Computed values

Antimony at the tantalum position in tetragonal CoTa₂ [I4/mcm] (1 in every 16 substituted) was studied in r²SCAN+SOC, where its electronic density of states near the Fermi level (within about 0.4 eV) equals 0.872 states/eV per atom.
tetragonal Hf₅In [P4/mmm] was studied in DFT-PBEsol, where its B0 equals 105 GPa.
Within DFT-r2SCAN, an orthorhombic CuPS(010) slab [Pnma] (7.1 Å thick film) is found to have a surface energy per unit area of 0.54 J/m^2.
Within mTASK, Ir substituting for Ag in chalcopyrite AgGaSe2 [I-42d] (1 in 8) (remark: doubtful: the moment doesn't fit the electron count, so bands are partly filled on this k-mesh) is found to have a total spin moment per cell of 1.334 Bohr magnetons and a maximum site-projected spin moment of 0.924 Bohr magnetons.
Within DFT-HSE06, a (101)-oriented slab of Ta₅W₄Zn (slab thickness ca. 13 Å, Miller indices {510} in the underlying cubic lattice, Nb substitution at the outermost Ta positions) is found to have a WF of 3.87 eV.
Neutral interstitial fluorine in rhombohedral CrCsTe₂ [R3m] (supercell of 28 atoms) was studied in PBEsol+DMFT, where its maximum PM-phase persistent d-shell moment equals 3.555 Bohr magnetons and its highest instantaneous on-site magnetic moment of the d electrons equals 3.740 Bohr magnetons.
Within DFT-PBEsol, an orthorhombic ordered Sr₀.₅Ca₁.₅Ge(010) slab [Pmc2₁] (9.0 Å thick film) is found to have a surface energy per unit area of 0.67 J/m^2.
Within MACE-MPA-0 (machine-learned potential), orthorhombic Al₅Co₂NiRu₂ [Amm2] is found to have a lowest ω_opt(Γ) (< 0 if imaginary) of 104.3 cm^-1.